With r2SCAN, we obtain for Y2Ti2Si3 in Cmcm (remark: the magnetic order is undecided) a magnetic moment per atom of 0.00 μB per atom.
Calculations on Mg11Ti4O16 in C2 with r2SCAN+U yield an enthalpy of formation of -2.96 eV/atom.
With r2SCAN+U+rVV10, we obtain for YVI5 in Cmcm an enthalpy of formation of -1.14 eV/atom.
Calculations on TiZnSn6 in P3m1 with r2SCAN yield an enthalpy of formation of -0.02 eV/atom.
With r2SCAN, we obtain for AlTiTaO6 in P321 a mass per unit volume of 6.44 g cm⁻³, an energy relative to competing phases of 1 meV per atom and a cohesion energy of 6.93 eV/atom.
Calculations on InTiO in Pmmn with r2SCAN yield a magnetic moment per atom of 0.00 μB per atom.
Calculations on rubidium fluoride in Pm-3m with r2SCAN yield a G of 18 GPa and an E of 46 GPa. Experiment gives RbF (NaCl structure, Fm-3m) a Young's modulus of 33.35 GPa (polycrystal, 298 K, Voigt-Reuss-Hill average of single-crystal constants, from single-crystal elastic constants). Experiment gives RbF (rocksalt, Fm-3m) a shear modulus of 13 GPa.
With r2SCAN, we obtain for C14 W2Co3Si (remark: the magnetic order is undecided) a magnetic moment per atom of 0.13 μB per atom.
Calculations on Co3O2F4 in P42/mnm with r2SCAN yield an energy by which FM order is favored over the best competing order of -92 meV per magnetic atom.
With r2SCAN+rVV10, we obtain for Ag2Hg2GeO5 in C2 a V/N of 15.1 A^3/atom.
Calculations on Ba2AlOsO6 in Fm-3m with r2SCAN yield a μ_0M of 0.00 T and an energy by which FM order is favored over the best competing order of -69.2 meV per magnetic atom.
With r2SCAN+rVV10, we obtain for SnGeSeS in P21/m a V/N of 24.2 A^3/atom.
Calculations on Al2BiSb in R-3m with r2SCAN+rVV10 yield an enthalpy of formation of 0.11 eV/atom.
Calculations on Cs2SbH in I4mm with r2SCAN+rVV10 yield a G of 3 GPa and an E of 8 GPa.
Calculations on PrH3 in Pmmn with r2SCAN yield a G of 32.3 GPa and an E of 84.9 GPa.
Calculations on Mn5Ge3C in P63/mcm with r2SCAN yield a mass per unit volume of 7.49 g cm⁻³, an energy relative to competing phases of 91 meV per atom, a cohesion energy of 4.01 eV/atom and a density of states at the Fermi energy of 0.35 per eV per atom.
With r2SCAN+U, we obtain for Ti7V17O56 in P-1 a G of 37 GPa and an E of 69 GPa.
Calculations on MoBO3 in R-3c with r2SCAN+U yield a calculated band gap E_g of 3.54 eV.
With r2SCAN+rVV10, we obtain for BiSnTe in P-3m1 a calculated band gap E_g of 0.00 eV.
Calculations on In2CrTe6 in C2/c with r2SCAN+rVV10 yield a mass per unit volume of 5.93 g cm⁻³, an energy relative to competing phases of 69 meV per atom and a cohesion energy of 2.97 eV/atom.
Calculations on Hf12Re3Ir49 in Fm-3m with r2SCAN yield a compression modulus of 316 GPa.
Calculations on Sc2Co3Si in P63/mmc with PBEsol yield a G of 88 GPa and an E of 225 GPa.
Calculations on NbV5C3 in C2/m with r2SCAN+DMFT at 600 K with a fixed double counting, paramagnetic yield a calculated paramagnetic-phase band gap from dynamical mean-field theory of 0.0 eV, a DMFT mass enhancement of 1.23, a Sommerfeld coefficient γ per formula unit from DMFT of 16.0 mJ/(mol K²), a largest DMFT instantaneous local moment m_inst along the spin quantisation axis of 1.81 μB and a largest long-time local moment (z component, paramagnetic DMFT) of 0.18 μB.
With r2SCAN, we obtain for Sr4ScO5 in P-1 a V/N of 15.5 A^3/atom.
With r2SCAN, we obtain for SrW4Ge in Pmma a mass per unit volume of 12.22 g cm⁻³, an energy relative to competing phases of 91 meV per atom, a cohesion energy of 6.41 eV/atom and a density of states at the Fermi energy of 0.50 per eV per atom.
Calculations on MnScTi4Se12 in P-31m with r2SCAN+rVV10 (remark: the magnetic order is undecided) yield a magnetic moment per atom of 0.00 μB per atom.
With r2SCAN, we obtain for TiNiGe in P63mc a compression modulus of 158 GPa.
With r2SCAN+rVV10, we obtain for Y2Cr2S5 in Pna21 a magnetic moment per atom of 0.00 μB per atom.
With r2SCAN, we obtain for TiVS2 in P-3m1 a max. atomic moment of 2.14 μB, a μ_0M of 0.00 T, an abs((N_↑ − N_↓)/(N_↑ + N_↓)) at E_F of 0.00 % and an energy by which FM order is favored over the best competing order of -131 meV per magnetic atom.
Calculations on BaFeN in Cmcm with r2SCAN yield an energy of the lowest non-altermagnetic order relative to the lowest altermagnetic order of -6.2 meV per magnetic atom.
Calculations on Co4NiIr5 in P2/m with r2SCAN yield a magnetic moment per atom of 1.03 μB per atom.
Calculations on HgNi6O7 in P-3m1 with r2SCAN+U yield a V/N of 10.1 A^3/atom.